DFT results

CCSD(T)//ωB97X-D3(BJ) gives the gas-phase ion-pair formation e⁻ + V(NEtMe) → V⁻ + NEtMe⁺ (rearranged) + e⁻ (remark: not checked against measurements) a thermochemical reaction threshold ΔE(0 K) of 7.82 eV.
r²SCAN+rVV10 predicts that wz-Zn0.67Mg0.33O with Ce and compensating vacancies on 2.08% and 2.08% of the cation lattice sites, respectively (zero stress, one Zn30Mg16CeO48 special quasirandom structure (SQS)) has a mean Z*⊥(Zn), perpendicular to c of 2.01 e, a mean Z*∥(Zn), parallel to c of 2.06 e, a mean Z*⊥(Mg), perpendicular to c of 1.90 e, a mean Z*∥(Mg), parallel to c of 1.98 e, a mean Z*⊥(Ce), perpendicular to c of 4.77 e and a mean Z*∥(Ce), parallel to c of 5.28 e.
LAK on r²SCAN geometries predicts that a Ga atom (bonded to 4 O at 1.79 to 1.90 Å) in amorphous InGaZnO4 generated with a cooling rate of 270 K/ps (defect-free, melt-quenched sample 8) (remark: such values missed their lab check; a learned potential made the glass; the sign means little, as η is near 1) has a C_Q(⁷¹Ga) of 14.7 MHz.
r²SCAN+SOC + Boltzmann transport with a constant mean free path predicts that Rh6Sn4B [P6_3/mmc, No. 194] (at the r2SCAN equilibrium geometry) (remark: the same calculation in r2SCAN missed its lab check; so anisotropic that a polycrystal's value can lie far from the mean) has a nH(295 K) from the magnitude of the mean Hall coefficient of 0.922 ×10²² cm⁻³ and a Hall mobility per nm of mean free path at 295 K of 1.91 cm² V⁻¹ s⁻¹.